Compound; Symmetry; Functional; Result
AlVSbO6; P42nm; r2SCAN+U shifted to the HSE06 gap; "direct optical absorption onset E_onset at 1 μm⁻¹ 3.41 eV; theoretical offset of the absorption onset above the band gap 0.30 eV; direct optical absorption onset E_onset at 10 μm⁻¹ 4.27 eV; 589 nm absorption coefficient due to k-conserving transitions 0.00 per μm; theoretical maximum power conversion efficiency of a 0.5 μm thick solar cell from direct absorption 0.9 %"
CsCuMgF6; Imma; r2SCAN; ΔE_f -2.78 eV per atom
Ca2NiAl4Ge2; I4/mmm; r2SCAN; "per-atom electron population of the occupied Ni(3d) states 8.9; mean energy of the filled nickel 3d states measured from the Fermi level -2.97 eV; per-atom electron population of the occupied Al(3p) states 2.2; mean energy of the filled aluminum 3p states measured from the Fermi level -4.29 eV; per-atom electron population of the occupied Ge(4s) states 1.5; mean energy of the filled germanium 4s states measured from the Fermi level -8.79 eV"
Na3NiPd3O8; C2/m; r2SCAN+U; atomic volume 11.5 Å³/atom